First-principles data

1. monoclinic CuLiAg2Lu4S8 (Cm, No. 8), ε_biax = -1.5% in the (001) plane: PBEsol+D3(BJ) reciprocal of the direction-averaged inverse hole effective mass 0.483 m_e
2. trigonal AlGa2AsSb2 (P3m1, No. 156): PBE+D3(BJ) (remark: doubtful: the gap is so narrow that the bands may be inverted) reciprocal of the direction-averaged inverse hole effective mass 0.077 m_e